Simulation summary

Compound & Theory & Closest Al(ads)–Ni(surf) contact [Å] & Shortest adsorbate-surface Al-Al bond length [Å] \\
\hline
atomic Al adsorbed on Al/Ni-terminated NiAl(110) & rev-vdW-DF2 & 2.38 & 2.82 \\